Simulation summary

Formula & Symmetry & Method & Remark & Enthalpy of mixing ΔH_mix from the P4mm end members BaTiO3 and SrTiO3 [meV/atom] \\
\hline
BaSrTi2O6 & I4mm, No. 107 & rigid-ion Morse (force field) & doubtful: the cell and its end members may not have kept one structure & 5.881 \\